With r2SCAN, we obtain for the (01-18) facet of SrMgZr2N4 (strontium magnesium zirconium nitride) [No. 166] a surface energy γ of 0.95 J/m2.
With HSE06 with spin-orbit coupling, we obtain for PdSiS3 [No. 12] a minimum direct gap minus fundamental gap from HSE06 with spin-orbit coupling of 0.29 eV and a SOC-induced band gap narrowing (HSE06) of 0.00 eV.
With r2SCAN, we obtain for LaAlZrO5 (lanthanum aluminum zirconium oxide) [No. 129] a volume per atom of 12.5 Å^3/atom.
Calculations on PdTa2O7 (palladium tantalum oxide) [No. 20] with r²SCAN+rVV10 yield a calculated density of 8.44 g cm⁻³, an energy relative to competing phases of 38 meV/atom and an atomisation energy per atom of 6.41 eV atom⁻¹.
Calculations on Zr2Pb intermetallic [No. 139] with r²SCAN+rVV10 yield a volume per atom of 22.9 Å^3/atom.
Calculations on Mo2Be17 [R-3m] with r2SCAN yield a magnetic moment per atom of 0.00 μB/atom.
With r2SCAN, we obtain for Nb2Mn intermetallic [No. 140] a calculated density of 8.15 g cm⁻³, an energy relative to competing phases of 136 meV/atom, an atomisation energy per atom of 5.25 eV atom⁻¹ and an electronic DOS g(E_F) of 1.07 per eV per atom.
Calculations on MgNi2Bi intermetallic [No. 81] with r²SCAN+rVV10 yield a calculated density of 8.61 g cm⁻³, an energy relative to competing phases of 158 meV/atom, an atomisation energy per atom of 3.54 eV atom⁻¹ and an electronic DOS g(E_F) of 0.55 per eV per atom.
With the RPA on the volume (on r²SCAN's orbitals), we obtain for Mg4Si2O7(OH)2·H2O [No. 8] a RPA equilibrium volume of 11.59 Å^3/atom.
With r2SCAN, we obtain for inverse Heusler SnNiMn2 a volume per atom of 14.8 Å^3/atom.
Calculations on Li3CaCuS3 (lithium calcium copper sulfide) [No. 160] with r2SCAN yield a ΔE_f of -1.50 eV atom⁻¹.
Calculations on Tc2Re2Al6La6Sr9O35 [No. 12] with r2SCAN yield a bulk modulus of 170 GPa.
Calculations on SrZn2MoN4 [Ama2] with r2SCAN yield a magnetic moment per atom of 0.00 μB/atom.
With a learned potential, quasi-harmonic to first order, on a structure that the potential relaxed and DFT didn't, we obtain for Cs4SnTe4 (cesium tin telluride) [No. 121] an orientationally averaged coefficient of linear thermal expansion α at 300 K from a machine-learned interatomic potential of 24.0 10⁻⁶/K, an average Grüneisen parameter at 300 K from a machine-learning potential of 1.20, a constant-volume temperature derivative of pressure at 300 K from a machine-learned force field of 1.00 MPa/K, an a-axis CTE at 300 K (MLIP) of 29.2 10⁻⁶/K, a linear thermal expansivity parallel to b at T = 300 K (machine-learned force field) of 29.2 10⁻⁶/K and a coefficient of linear thermal expansion parallel to c at 300 K (machine learning force field) of 13.5 10⁻⁶/K.
With r2SCAN, we obtain for the Heusler MnCo2Si (210) surface [No. 225] a surface energy γ of 2.65 J/m2.
Calculations on Co2Al3Si (cobalt aluminum silicide) [No. 129] with r2SCAN yield a volume per atom of 14.2 Å^3/atom.